r2SCAN meta-GGA gives SrCa₂Mg₉ in R-3m a density of states within about 0.4 eV of the Fermi level of 0.565 states/eV per atom.
rVV10 predicts that RhGaSe₃ in P2₁/m has a hole mass (harmonic mean over directions) of 0.698 m_e, a shear modulus (Hill average) of 14.97 GPa, a Young's modulus (Hill average) of 38.39 GPa and a Poisson's ratio (Hill average) of 0.282.